Computed values

DFT (PBEsol) gives monoclinic Y₄Sc₂InGaN₈ (Cm, No. 8) (biaxially strained by -1.2% in the (001) plane) a cell parameter a of 21.51 Å, a cell parameter along the b axis of 3.264 Å, a cell parameter along the c axis of 5.784 Å, a crystallographic density D_x of 6.109 g cm⁻³, a mean nearest-neighbour distance of 2.258 Å and a min. Ga–1NN distance of 2.174 Å. DFT (PBEsol) predicts that MgZn2O3 (Cmc21) (-3% uniaxial strain along [010], other dimensions held) has a m_e* of 0.23 m₀.